Within r2SCAN, orthorhombic IrPa₃ [Cmcm, No. 63] is found to have a net spin moment of 0.00 μ_B/atom. Within a learned potential, which relaxed it where DFT didn't, orthorhombic BaKGe₂ [Amm2, No. 38] is found to have a MLIP equilibrium volume V0 of 31.80 Å³ per atom, a MLFF formation energy at the MLFF-optimized geometry of -0.390 eV per atom and a ML-predicted energy above hull at the ML-relaxed geometry of 62 meV atom⁻¹. hexagonal CuYTe₂ [P6₃mc, No. 186] (temperature: 300, doping: 20) was studied in a relaxation time of 10 fs in r²SCAN with spin-orbit coupling, where its power factor S²σ at optimal electron doping at 300 K for a relaxation time of 10 fs equals 20.0 μW/(cm K²) and its maximum p-type power factor at 300 K (τ = 10 fs) equals 4.3 μW/(cm K²). K2ZnCl4 [Pnma] was studied in r²SCAN+rVV10, where its crystal density equals 2.47 g/cc, its energy relative to competing phases equals 8 meV atom⁻¹ and its cohesive energy per atom equals 3.21 eV per atom. monoclinic LiP₄ [C2/m, No. 12] was studied in r2SCAN, where its ΔHf equals -0.23 eV per atom. trigonal Ta₂ZrCaN₄ [P3̄m1, No. 164] was studied in PBEsol, where its theoretical VBM–CBM gap equals 0.00 eV. RbCuO [Pnma] was studied in r²SCAN+rVV10, where its net spin moment equals 0.00 μ_B/atom. Within r2SCAN, cubic TcMoTa₂ [Fm3̄m, No. 225] is found to have an intrinsic resistivity at 300 K of 5.4 micro-ohm cm. Within r²SCAN+rVV10, Na3HSe [Pm-3m] is found to have a V/N of 17.9 Å³ per atom. hexagonal Ba₂AsCl [P6₃/mmc, No. 194] was studied in r²SCAN+rVV10, where its V/N equals 36.0 Å³ per atom. rhombohedral GaCuF₆ [R3̄, No. 148] was studied in derived from harmonic phonons (r²SCAN, with PBEsol's Born charges), where its r2SCAN harmonic volumetric specific heat at 298 K equals 3.03 MJ/(m³·K). Within r²SCAN+rVV10, monoclinic ordered Cs₀.₅K₀.₅IF₂ [C2/m, No. 12] is found to have a crystal density of 4.13 g/cc, an energy relative to competing phases of 29 meV atom⁻¹ and a cohesive energy per atom of 3.04 eV per atom. Within r²SCAN, of the electrons alone, at long wavelengths, Na3YF6 [R3] is found to have an optical index n of 1.383 and a birefringence of 0.006. Within r2SCAN, hexagonal SrLiIBr₂ [P6₃/mmc, No. 194] is found to have a ΔHf of -1.97 eV per atom. Within HSE06, monoclinic VNa₃SeS₃ [P2₁, No. 4] is found to have a theoretical smallest valence-to-conduction band separation at the same k-point of 1.79 eV. Within r²SCAN+rVV10, monoclinic tin(II) bromide iodide [P2₁/c, No. 14] is found to have a wavenumber of the lowest optical phonon at the Γ point of 23 cm^-1, a wavenumber of the highest vibrational mode at the Brillouin zone center with TO–LO splitting of 177 cm^-1 and a minimum principal static dielectric constant εs,min of 8.69. tetragonal Sn₂CuLi₅ [I4̄2d, No. 122] was studied in r2SCAN, where its optical transmission window width above the lowest-energy plasmon equals 0.34 eV, its width of the hyperbolic energy window equals 0.00 eV, its C* value in CIELAB colour space equals 61, its CIELAB L* equals 51, its redness (a*) equals 58 and its b* (yellowness/blueness) equals -19. orthorhombic TiSCl [Pmmn, No. 59] was studied in r2SCAN, where its optical transmission window width above the lowest-energy plasmon equals 0.00 eV, its width of the hyperbolic energy window equals 1.41 eV, its C* value in CIELAB colour space equals 5, its CIELAB L* equals 55, its redness (a*) equals -2 and its b* (yellowness/blueness) equals -5. Within r2SCAN, Tl3Cu2Se3 [P4mm] (wavelength: 633, thickness: 10) is found to have a b* (yellowness/blueness) of 2, a C* value in CIELAB colour space of 3, a solar absorptivity of a planar surface of 62 %, a T_vis (daylight, 10 nm thick film) of 30 %, a width of the hyperbolic energy window of 0.00 eV and a reflectance difference between polarizations at 633 nm of 1 points. Within r2SCAN, cubic Sn₂Ir [Fm3̄m, No. 225] is found to have a net spin moment of 0.00 μ_B/atom. Within r²SCAN+rVV10, CsBi5Te8 [C2/m] (temperature: 300) is found to have a max. principal κL (300 K, BTE, r2SCAN) of 0.72 W/mK, a r2SCAN BTE phonon thermal conductivity κph in the direction of poorest heat conduction at 300 K of 0.30 W/mK, a ratio of largest to smallest principal lattice thermal conductivity at 300 K from the phonon Boltzmann equation at the r²SCAN level of 2.43, an average lattice thermal conductivity κL at 300 K without isotope scattering (Boltzmann transport equation, r2SCAN) of 0.49 W/mK, a mean phonon Γ/ω (r2SCAN+vdW, 300 K) of 5.0 % and a coherence fraction κC/(κP + κC) at 300 K in vdW-corrected r2SCAN of 29 %. BiInO3 [Pnma] was studied in r2SCAN, where its net spin moment equals 0.00 μ_B/atom. rhombohedral Zn₄SbPI₂ [R3m, No. 160] was studied in r²SCAN+rVV10, where its crystal density equals 5.29 g/cc, its energy relative to competing phases equals 228 meV atom⁻¹, its cohesive energy per atom equals 2.12 eV per atom and its DOS(EF) equals 0.23 per eV per atom. rhombohedral Cd₂BiHoO₆ [R3, No. 146] was studied in r2SCAN, where its ferroelectric double-well depth equals 20.4 meV atom⁻¹ and its ferroelectric switching barrier equals 23.3 meV atom⁻¹.